First-principles data

* P21/m AuAl(010) with 15.0 O atoms per nm², deposited at random and annealed, mean of 2 samples, 160 Å² surface cell, cell with β = 92°: r2SCAN (remark: not checked against measurements; a wider cell would probably scatter more) k∥-conserving fraction of electron reflection 0.44, share of reflected electrons that change band 0.54
* bcc W(110) with 7.9 H atoms per nm², deposited at random and annealed, mean of 2 samples, 114 Å² surface cell: r2SCAN (remark: not checked against measurements) k∥-conserving fraction of electron reflection 0.80, share of reflected electrons that change band 0.13
* fcc copper (111) substrate with a thin melt-quenched titanium overlayer, layer of 26 atoms per nm², mean of 2 samples, 89 Å² surface cell: r2SCAN (remark: not checked against measurements; a learned potential made the layer; so thin a layer can crystallize, which makes the result depend on the cell; a lower electronic state was found but not used) k∥-conserving fraction of electron reflection 0.50, share of reflected electrons that change band 0.00
* fcc iridium (110) surface with one adsorbed nitrogen atom per cell, 125 Å² surface cell: r2SCAN (remark: not checked against measurements) k∥-conserving fraction of electron reflection 0.76, share of reflected electrons that change band 0.31
* silicon-terminated (111) face of fluorite-structured CoSi2 with 8.2 carbon atoms per square nanometer added at random and subsequently annealed, mean of 2 samples, cut with its top layer 0.77 Å above the next (Co) layer, 147 Å² surface cell: r2SCAN (remark: not checked against measurements) k∥-conserving fraction of electron reflection 0.36, share of reflected electrons that change band 0.52
* MnP-type NiSi(010) roughened by a half-monolayer strip of its own atoms between two straight steps, steps about 11.1 Å apart, 114 Å² surface cell: r2SCAN (remark: not checked against measurements; the bare face reconstructs in this cell) k∥-conserving fraction of electron reflection 0.30, share of reflected electrons that change band 0.39
* (110) face of face-centered cubic copper with 0.25 monolayer of copper adsorbed at random lattice positions, mean of 2 samples, 108 Å² surface cell: r2SCAN (remark: not checked against measurements) k∥-conserving fraction of electron reflection 0.67, share of reflected electrons that change band 0.00
* Pd/Si-terminated Fe2P-type Pd2Si(0001) under a thin melt-quenched Al2O3 layer, layer of 52 atoms per nm², mean of 2 samples, cut with its top layer 1.75 Å above the next (Pd/Si) layer, termination variant 1, 145 Å² surface cell: r2SCAN (remark: not checked against measurements; a learned potential made the layer) k∥-conserving fraction of electron reflection 0.52, share of reflected electrons that change band 0.41